DFT results

Calculations on the gas-phase dissociation CrCp2⁺ → CrCp⁺ + Cp with ωB97M-V//ωB97X-D3(BJ) (remark: not checked against measurements) yield a dissociation energy at 0 K of 4.65 eV.
With ωB97M-V//ωB97X-D3(BJ), we obtain for the gas-phase dissociation ZnMe(SiCl3)⁻ → ZnMe + SiCl3⁻ (remark: not checked against measurements) a dissociation energy at 0 K of 0.80 eV.
Calculations on the gas-phase dissociation RuCl(CO)4⁻ → Ru(CO)4⁻ + Cl with ωB97M-V//ωB97X-D3(BJ) (remark: not checked against measurements; far from the other functionals) yield a dissociation energy at 0 K of 3.88 eV.
Calculations on the gas-phase dissociation IrCp(CO)(CNMe)⁻ → IrCp(CO) + CNMe⁻ (as loosely held pieces) (CNMe: methyl isocyanide) with ωB97M-V//ωB97X-D3(BJ) (remark: not checked against measurements; a ground state's spin is unsure; the ion is at best metastable; a dipole-bound anion wouldn't show in this basis) yield a dissociation energy at 0 K of 2.92 eV.
Calculations on the gas-phase dissociation NbFCl3⁺ → NbCl3⁺ + F with ωB97M-V//ωB97X-D3(BJ) (remark: not checked against measurements) yield a dissociation energy at 0 K of 5.63 eV.
Calculations on the breakup of the free Pt(OH)₂⁻ ion into separated Pt(OH) and OH⁻ fragments with ωB97M-V//ωB97X-D3(BJ) (remark: not checked against measurements) yield a dissociation energy at 0 K of 4.23 eV.
With ωB97M-V//ωB97X-D3(BJ), we obtain for the gas-phase dissociation FeCpCl(CO)⁺ → FeCpCl⁺ + CO (remark: not checked against measurements; a ground state's spin is unsure; spin-contaminated) a dissociation energy at 0 K of 1.05 eV.
With ωB97M-V//ωB97X-D3(BJ), we obtain for the gas-phase dissociation SnF4(PMe3)⁻ → SnF4⁻ + PMe3 (remark: not checked against measurements) a dissociation energy at 0 K of 0.23 eV.
Calculations on the gas-phase dissociation SiMe2(vinyl)⁺ → SiMe(vinyl)⁺ + CH3 with ωB97M-V//ωB97X-D3(BJ) (remark: not checked against measurements) yield a dissociation energy at 0 K of 4.24 eV.
With ωB97M-V//ωB97X-D3(BJ), we obtain for the gas-phase dissociation SnMe(CF3)⁻ → Sn(CF3) + CH3⁻ (remark: not checked against measurements) a dissociation energy at 0 K of 3.84 eV.
With ωB97M-V//ωB97X-D3(BJ), we obtain for the gas-phase dissociation W(CO)4(PF3)⁺ → W(CO)3(PF3) + CO⁺ (remark: not checked against measurements; far from the other functionals) a dissociation energy at 0 K of 8.11 eV.
Calculations on the gas-phase dissociation InH2(iPr)⁻ → InH(iPr)⁻ + H with ωB97M-V//ωB97X-D3(BJ) (remark: not checked against measurements) yield a dissociation energy at 0 K of 2.16 eV.